Within DFT (PBEsol), a two-dimensional crystal of Mo2 Re1 S5 Se1 (strained +1.6% along both in-plane axes) (remark: doubtful) is found to have a work function φ of 4.19 eV.

Within DFT (PBEsol), a two-dimensional crystal of Se1 Te1 W1 (same cell size and shape as ZrSeTe) (remark: doubtful) is found to have a work function φ of 5.07 eV.

Within DFT-LDA, a two-dimensional crystal of Ge1 Sc2 Te4 (strained +1.2% along both in-plane axes) (remark: doubtful) is found to have a work function φ of 5.17 eV.

A two-dimensional crystal of Hf3 Se4 Te4 Zr1 (strained -3% along both in-plane axes) was studied in DFT (PBEsol) (remark: doubtful), where its work function φ equals 4.94 eV.

Within DFT (PBE), a sheet of ZrSnSe4 is found to have a work function φ of 5.71 eV.

A two-dimensional crystal of tantalum(IV) sulfide (TaS2) (strained -1.6% along both in-plane axes) was studied in DFT-LDA, where its work function φ equals 6.01 eV.

Within rSCAN, a two-dimensional crystal of Bi3 Se4 is found to have a work function φ of 4.70 eV.

A sheet of NbO2 was studied in rSCAN, where its work function φ equals 7.23 eV.

Within DFT-LDA, a sheet of FeS (on the lattice of FeSe) (remark: doubtful) is found to have a work function φ of 5.10 eV.

A two-dimensional crystal of Se1 Te1 Ti1 was studied in HSE06 hybrid DFT (remark: doubtful: this k-mesh is coarse for a metal), where its work function φ equals 4.90 eV.

A two-dimensional crystal of Pt1 S8 Sn2 V1 was studied in DFT (PBEsol), where its work function φ equals 6.17 eV.

A two-dimensional crystal of copper(II) oxide (CuO) (uniaxially strained in-plane by +2.4%, normal to a shortest lattice vector) was studied in DFT (PBEsol), where its work function φ equals 5.08 eV.

Within DFT (PBEsol), a two-dimensional crystal of Re1 Se4 W1 (same cell size and shape as WReS4) is found to have a work function φ of 4.11 eV.

Within DFT (PBEsol), a two-dimensional crystal of Hf1 Se1 Te1 (same cell size and shape as MoSeTe) is found to have a work function φ of 4.45 eV.

Within optB86b-vdW, a sheet of WMo2ReSe8 is found to have a work function φ of 4.21 eV.

Within DFT (PBE), a sheet of TiSnSe2Te2 (on the lattice of HfSnSe2Te2) (remark: doubtful) is found to have a work function φ of 5.09 eV.

A two-dimensional crystal of Mo1 S4 Sn1 (strained +1% along both in-plane axes) was studied in DFT (PBEsol), where its work function φ equals 6.00 eV.

Within SCAN, a sheet of TaMoSe4 (+2% uniaxial strain in its plane, at right angles to a shortest lattice vector) is found to have a work function φ of 5.64 eV.

Within r2SCAN meta-GGA, a two-dimensional crystal of S1 Se1 Ti1 (uniaxially strained in-plane by +1.5%, normal to a shortest lattice vector) is found to have a work function φ of 5.50 eV.

Within DFT-LDA, a two-dimensional crystal of tungsten telluride (WTe2) is found to have a work function φ of 4.53 eV.

A two-dimensional crystal of carbon (C) was studied in DFT-LDA (remark: doubtful), where its work function φ equals 4.49 eV.

Within DFT (PBEsol), a sheet of SnSeTe (remark: doubtful) is found to have a work function φ of 5.32 eV.

A two-dimensional crystal of Nb1 S2 Te2 W1 (strained -1% along both in-plane axes) was studied in DFT (PBEsol) (remark: doubtful), where its work function φ equals 4.82 eV.

Within DFT (PBEsol), a two-dimensional crystal of Br1 P1 Pb1 Zr1 is found to have a work function φ of 4.25 eV.

Within DFT-LDA, a sheet of TiZrSnSe6 is found to have a work function φ of 5.78 eV.

Within DFT-LDA, a sheet of SnCdSSe (-1.6% biaxial strain in its plane) (remark: doubtful) is found to have a work function φ of 4.16 eV.

A two-dimensional crystal of S1 Se1 W1 was studied in RPBE (remark: doubtful), where its work function φ equals 4.77 eV.

Within DFT-LDA, a sheet of ZrSeTe is found to have a work function φ of 5.13 eV.

Within DFT-LDA, a two-dimensional crystal of S1 Se3 Sn1 Ti1 (remark: doubtful) is found to have a work function φ of 5.84 eV.

A two-dimensional crystal of Ag1 Ga1 S1 Se1 was studied in DFT-LDA (remark: doubtful), where its work function φ equals 5.85 eV.

A two-dimensional crystal of Ga2 Se1 Te2 was studied in DFT (PBE), where its work function φ equals 4.84 eV.

A two-dimensional crystal of Hf1 S1 Te3 W1 (same cell size and shape as WMoSTe3) was studied in DFT (PBEsol) (remark: doubtful), where its work function φ equals 4.70 eV.